Computed values

## Li2MgBeN2 (R3m)
r²SCAN results
reciprocal of the direction-averaged inverse hole effective mass: 0.770 m_e